Computed values

crystal  symmetry  case  functional  result
CoPt3O6  Cmmm  (111) surface  r2SCAN+U+rVV10  E_surf 2.09 J m-2
CeNi2Al3  P6/mmm  -  r2SCAN  elastic shear modulus 78 GPa; Young's modulus of elasticity 190 GPa
(321) Hf2Ge surface  I4/mcm  -  PBEsol  E_surf 2.34 J m-2
NbZr4C4  I4/m  -  r2SCAN  compression modulus 198 GPa
Ba7ZnTa16O48  Cm  -  B3LYP  volume per atom 15.9 Å^3/atom
Mn2CuO5  C2/c  -  r2SCAN+U  theoretical band gap E_g 1.02 eV
Ho10AsTe11  P-1  no spin  r2SCAN+rVV10  mass per unit volume 7.90 g cm⁻³; electronic density of states at the Fermi level N(E_F) 0.324 per eV per atom
(211) InY3N surface  Pm-3m  -  r2SCAN+rVV10  E_surf 1.62 J m-2
Al7GaAg16B8O32  I-4  -  HSE06  volume per atom 10.9 Å^3/atom
PbZr3C  Pm-3m  -  r2SCAN+rVV10  elastic shear modulus 26 GPa; Young's modulus of elasticity 73 GPa
Sr15Co8SnNb8O48  C2  -  r2SCAN+U  volume per atom 11.8 Å^3/atom
TlBa8Ag7Te8F8  I-4m2  -  r2SCAN+rVV10  mass per unit volume 6.64 g cm⁻³; energy relative to competing phases 34 meV/atom; cohesive energy 4.33 eV atom⁻¹